DFT results

We ran r²SCAN+rVV10 and r²SCAN on selenium disulfide (C2) and found that its highest e31,f under substrate clamping is 0.61 C/m2 and its highest piezoelectric harvester figure of merit is 5.0 GPa.
We ran r²SCAN+rVV10 and r²SCAN on Rb3SmP2S8 (P2_1) and found that its highest e31,f under substrate clamping is 0.09 C/m2 and its highest piezoelectric harvester figure of merit is 0.12 GPa.
When As2SO6 (P2_12_12) is calculated with r²SCAN+rVV10 and r²SCAN, the highest e31,f under substrate clamping is 0.17 C/m2 and the highest piezoelectric harvester figure of merit is 0.6 GPa.
We ran r²SCAN+rVV10 and r²SCAN on Ag2HgSiSe3S (Cm) and found that its highest e31,f under substrate clamping is 1.06 C/m2 and its highest piezoelectric harvester figure of merit is 9.1 GPa.
We ran r²SCAN+U and HSE06 on TiV3O9 (Cc) and found that its highest e31,f under substrate clamping is 0.40 C/m2 and its highest piezoelectric harvester figure of merit is 0.6 GPa.
We ran r2SCAN meta-GGA on thallium(I) orthovanadate (Imm2) and found that its highest e31,f under substrate clamping is 0.54 C/m2 and its highest piezoelectric harvester figure of merit is 1.4 GPa.
We ran r²SCAN+rVV10 and r²SCAN on AsTeSe2 (P1) and found that its highest e31,f under substrate clamping is 0.16 C/m2 and its highest piezoelectric harvester figure of merit is 0.3 GPa.
We ran r²SCAN+rVV10 and r²SCAN on the strontium tin selenide SrSn3Se4 (Pm) and found that its highest e31,f under substrate clamping is 0.85 C/m2 and its highest piezoelectric harvester figure of merit is 1.8 GPa.
When germanium dioxide (Ima2) is calculated with r2SCAN meta-GGA, the highest e31,f under substrate clamping is 0.46 C/m2 and the highest piezoelectric harvester figure of merit is 5.3 GPa.
When BaFe2O(BO3)2 (R32) is calculated with r²SCAN+U and HSE06, the highest e31,f under substrate clamping is 0.46 C/m2 and the highest piezoelectric harvester figure of merit is 3.5 GPa.
We ran r2SCAN meta-GGA on Li2B10H10 (P6422) and found that its highest e31,f under substrate clamping is 0.03 C/m2 and its highest piezoelectric harvester figure of merit is 0.02 GPa.
We ran r2SCAN meta-GGA on čejkaite (sodium uranyl tricarbonate) (Cc) and found that its highest e31,f under substrate clamping is 0.30 C/m2 and its highest piezoelectric harvester figure of merit is 1.5 GPa.
We ran r²SCAN+rVV10 and r²SCAN on HgGeSe (P3m1) and found that its highest e31,f under substrate clamping is 0.73 C/m2 and its highest piezoelectric harvester figure of merit is 4.6 GPa.
When P2Se2O9 (Cc) is calculated with r2SCAN meta-GGA, the highest e31,f under substrate clamping is 1.59 C/m2 and the highest piezoelectric harvester figure of merit is 11.2 GPa.
When Lu(CH3ON)2(HCO2)3 (C2) is calculated with r2SCAN meta-GGA, the highest e31,f under substrate clamping is 0.18 C/m2 and the highest piezoelectric harvester figure of merit is 0.6 GPa.
We ran r²SCAN+U and HSE06 on CsFe(HPO4)F2 (C222_1) and found that its highest e31,f under substrate clamping is 0.06 C/m2 and its highest piezoelectric harvester figure of merit is 0.05 GPa.